- As₇Ga₆In [R3m], (112̄0) in-plane biaxial strain of +1.6%: PET-MAD-S 1.6+D3(BJ) (machine-learned potential) energy relative to the unstrained cell 5.129 meV/atom, mean in-plane stress, positive in tension 2.141 GPa
- CuI₄In [R3̄m], (0001) in-plane biaxial strain of -1.5%: PBE+D3(BJ) energy relative to the unstrained cell 2.165 meV/atom, mean in-plane stress, positive in tension -0.826 GPa